Task: estimate the PBEsol ΔSCF on r2SCAN+rVV10 geometries result for a surface Ir atom (bonded to 9 Ir, and to N of the adsorbate; 0.1 Å above the adsorbate-free surface's top heavy atom) beside reacted SiH2(NMe2)2 (split into C4H12N2Si (on Ir) and 2 × H (on Ir)) on pristine iridium (111) substrate (surface coverage 0.98 nm⁻²) (remark: its lab check passed, but had no case like this; other products may be lower).
Answer: Ir 4f7/2 binding energy (referenced to the Fermi level, calibrated to one measured line) 60.68 eV and Ir 4f7/2 BE shift from the substrate signal -0.12 eV